According to r2SCAN, InCuPd14 [Amm2] has a formation energy per atom of -0.12 eV atom⁻¹.
At the r2SCAN+rVV10 level, Tl4LiNa3Br8 [R-3m] shows a formation energy per atom of -1.33 eV atom⁻¹.
At the r2SCAN level, La2S6O21 [P-1] shows a formation energy per atom of -1.89 eV atom⁻¹.
At the r2SCAN level, MgSi [Cmcm] shows a formation energy per atom of 0.00 eV atom⁻¹.
According to r2SCAN+rVV10, NaCd2ScCl8 [P2/m] has a formation energy per atom of -1.88 eV atom⁻¹.
At the r2SCAN+rVV10 level, Ba2GeTe5 [Pnma] shows a formation energy per atom of -1.12 eV atom⁻¹.
According to r2SCAN, ZnCu2Pd4 [P1] has a formation energy per atom of -0.21 eV atom⁻¹.
At the r2SCAN level, HfNi5P4 [Immm] shows a formation energy per atom of -0.66 eV atom⁻¹.